Formula	Symmetry	Case	Method	Remark	Isotropic HFCC of magnesium-25 [MHz]	b(²⁵Mg) = (A∥ − a)/2 [MHz]
MgO	-	complex of oxygen-site nitrogen and oxygen-site nitrogen, charge +2, spin 1, about D2h symmetry, nucleus: Mg with 4 O at 1.91 to 2.17 Å and 2 N at 2.01 to 2.03 Å, 2.01 Å from the atom with the most spin, mean of 2 alike	HSE06	the isotropic part lacks core polarization	3.40	-0.50
4H-SiC	P6_3mc	complex of silicon-site magnesium and a silicon antisite on the carbon site, 4H polytype, charge +1, spin 1/2, on the hexagonal site of Si and the quasi-cubic site of C, about Cs symmetry, nucleus: Mg with 6 C at 1.97 to 2.59 Å and 5 Si at 2.32 to 2.54 Å, part of the defect, 2.46 Å from the atom with the most spin	PBEsol on HSE06 geometries	this charge is never the stable one; the isotropic part lacks core polarization	0.81	-0.31